ScAlPAs in Cm | SCAN+rVV10 | mean atomic volume: 21 Å^3/atom